With MS-B86bl, we obtain for Y6AsN2S2 [C2/m] an electronic density of states near the Fermi level (within about 0.4 eV) of 0.366 states/eV per atom.